First-principles data

Within r²SCAN+rVV10, a neutral missing S atom (VS) (site 3 of 10) in Hf$_{2}$ZrSn$_{2}$S$_{10}$ (hafnium zirconium tin sulfide) (Cm, No. 8) (30-atom supercell, referenced to the pure elements) (remark: doubtful: it includes the strain energy of another functional's geometry) is found to have a formation energy of 2.87 eV.

Within DFT (r2SCAN), an Ag substitutional on Pd (AgPd) (next to 3 Ga, 4 Pd, 3 Sc and 1 Zr) in ScZrPd$_{4}$Ga$_{2}$ intermetallic (P$\bar{6}$m2, No. 187) (1 out of 16) is found to have a density of states within about 0.4 eV of the Fermi level of 0.529 states/eV per atom.